{"formula": "rupture of the silicon–oxygen bond of the low-k organosilicate model compound Si(OSiH3)2(CH3)-OSiH3 by the H2PO4⁻ anion in an aqueous medium", "case": "3 further explicit waters, etchant at 1 mol/L, associative path", "xc": "r2SCAN-D4/SMD//B3LYP-D4", "remark": "this method missed its lab check", "Gibbs free energy of the reactant complex relative to the separated reactants at 25 °C [kJ/mol]": 24.0, "relative Gibbs energy of TS1 (Si-O formation, 25 °C, separated reactants taken as zero) [kJ/mol]": 66.5, "free energy ΔG of the reaction intermediate referenced to infinitely separated reactants (adduct, 25 °C) [kJ/mol]": 55.6, "Gibbs energy of the Si–O cleavage/H-transfer transition state TS2 at 25 °C relative to the reactants at infinite separation [kJ/mol]": 69.0, "Gibbs free energy of the product complex relative to the separated reactants at 25 °C [kJ/mol]": 18.3}
{"formula": "gas-phase dissociative electron attachment e⁻ + GaCl2(NEt2) → GaCl(NEt2)⁻ + Cl", "xc": "PBE0-D3(BJ)//ωB97X-D3(BJ)", "remark": "not checked against measurements", "minimum energy thermochemically required for the reaction at 0 K [eV]": 2.03}
{"formula": "4H-SiC(000-1), otherwise H-terminated", "case": "reaction SiCl3CH3(g) → SiCl2CH3* + Cl* (dissociative adsorption) at two neighbouring top atoms (bare C and bare C), 0.98 nm² cell", "xc": "r2SCAN+rVV10", "remark": "not checked against measurements", "binding energy before reaction (negative if bound) [eV]": -0.43, "reaction energy ΔE, separated reactants → product [eV]": -2.37}
{"formula": "RuAl", "sg": "Pm-3m, no. 221", "case": "suspended (100)-oriented film, 0.45 nm in thickness,, 3 atomic layers, both faces Al-terminated", "xc": "r2SCAN", "remark": "this method missed its lab check on elements' work functions; magnetic here, unlike the bulk, perhaps spuriously", "Φ [eV]": 3.64}